First-principles data

We ran r2SCAN on N_O + H near the interface of amorphous Al$_2$O$_3$ on amorphous InGaZnO$_4$ (within non-crystalline InGaZnO$_4$, 6.5 Å from interface no. 1) (remark: one site in one model; the glass itself may hold the carrier; the passivant doesn't stay bonded at the defect; includes a wider rearrangement of the stack; the same calculation in HSE06 missed its lab check) and found that its E$_t$ − E$_v$ (+3/0), a-InGaZnO$_4$ is 1.20 eV.

When copper substituting for gallium near the interface of amorphous SiO$_2$ on amorphous InGaZnO$_4$ (within non-crystalline InGaZnO$_4$, 2.8 Å from interface no. 1) is calculated with r2SCAN (remark: one site in one model; the glass itself may hold the carrier; includes a wider rearrangement of the stack; involves a charge at which the stack's own anions bond to each other), the E$_t$ − E$_v$ (+1/-1), a-InGaZnO$_4$ is 0.31 eV.